First-principles data

single H2S molecule on freestanding monolayer h-BN with a pore formed by removing one N atom and its three neighbors and replacing the 6 edge atoms with O | transition-state theory on r2SCAN+rVV10 (remark: not checked against measurements; rough, by a factor of ten or more; no tunnelling) | log10(k/s⁻¹) for crossing the permeation barrier, per pore, from the gas at 1 bar and 25 °C -35.3 | log10(prefactor/s⁻¹) for single-pore barrier crossing from the gas (p = 1 bar, T = 25 °C) 2.3 | log10(k/s⁻¹) for crossing the permeation barrier, per pore, from the gas at 1 bar and 400 °C -13.2 | log10(prefactor/s⁻¹) for single-pore barrier crossing from the gas (p = 1 bar, T = 400 °C) 3.4
single HCl molecule on freestanding graphene with a pore formed by removing one six-carbon ring and substituting O for the 6 edge atoms | transition-state theory on rev-vdW-DF2 on r2SCAN+rVV10 geometries (remark: not checked against measurements; rough, by a factor of ten or more; no tunnelling) | log10(k/s⁻¹) for crossing the permeation barrier, per pore, from the gas at 1 bar and 25 °C -5.4 | log10(k/s⁻¹) for crossing the permeation barrier, per pore, from the gas at 1 bar and 400 °C 0.4
one He atom on free-standing graphene with a ten-atom hole (two fused rings) whose 8 rim atoms each carry one H | transition-state theory on rev-vdW-DF2 on r2SCAN+rVV10 geometries (remark: not checked against measurements; rough, by a factor of ten or more; no tunnelling) | log10(k/s⁻¹) for crossing the permeation barrier, per pore, from the gas at 1 bar and 25 °C 5.9 | log10(k/s⁻¹) for crossing the permeation barrier, per pore, from the gas at 1 bar and 400 °C 6.9